First-principles data

Within diffusion Monte Carlo on cohesion (with LDA's fixed nodes), CaMgB2O5 (No. 14) is found to have a DMC cohesive energy of 6.28 eV atom⁻¹.